formula & space group & method & remark & energy of mixing from TiPtSn and TiPtSi in the F-43m structure [meV/atom] \\
\hline
Ti4Pt4SnSi3 & P-43m & LAK & doubtful: it includes the strain energy of another functional's geometry & 28.15 \\